Computed values

compound, symmetry, method, least plasma energy over polarisations [eV], ratio of the second-greatest to the greatest of the three principal plasma energies, share of sunlight that a flat surface absorbs [%], transmittance of daylight through a film 10 nm thick [%], plasmonic quality −ε1/ε2 at 633 nm, reflectance at 633 nm [%]
orthorhombic NaLi2Ba3Ag2Po2Te6, Cmm2, r²SCAN+rVV10, 0.04, 0.98, 51, 85, 0.00, 45